With DFT-PBEsol, we obtain for MgHgZn2Te4 (space group P3m1) a θ_D^el of 178.9 K.

With DFT-PBEsol, we obtain for Al3BN2P2 (space group P-4m2) a θ_D^el of 792.9 K.

Calculations on RbZn2BO3Br2 (space group R32) with DFT-PBEsol yield a θ_D^el of 227.5 K.

Calculations on GaGeSb (space group R-3m) with DFT-PBEsol yield a θ_D^el of 259.8 K.

With DFT-HSE06, we obtain for CaTi₂N₃ (space group No. 71) a θ_D^el of 736.0 K.

With DFT-PBEsol, we obtain for La₂Pd₃ (space group No. 71) a θ_D^el of 164.2 K.

Calculations on HfSc₃Ir₂ (space group No. 42) with DFT-PBEsol yield a θ_D^el of 193.2 K.

Calculations on MoNi₂Zn (space group No. 123) with DFT-PBEsol yield a θ_D^el of 464.1 K.

With DFT-PBEsol, we obtain for Ti₅Mo₃ (space group No. 65) a θ_D^el of 320.1 K.

Calculations on Cd₅OS₄ (space group No. 119) with DFT-PBEsol yield a θ_D^el of 212.4 K.

Calculations on CsNa₂Au₃Bi₂ (space group No. 166) with optPBE-vdW (remark: doubtful: it relaxed to a cell whose proportions differ from the given one's by over 8%) yield a θ_D^el of 113.6 K.

Calculations on LiSrSb (space group P-6m2) with DFT-PBEsol yield a θ_D^el of 257.4 K.

Calculations on W₂RuN (space group No. 187) with DFT-HSE06 yield a θ_D^el of 451.9 K.

With DFT-PBEsol, we obtain for MoWAu8 (space group Cmmm) a θ_D^el of 207.8 K.

Calculations on BaSrGa (space group F-43m) with DFT-PBEsol yield a θ_D^el of 160.3 K.

Calculations on Sr2Sn3O8 (space group C2/m) with rigid-ion Morse (force field) yield a θ_D^el of 364.4 K.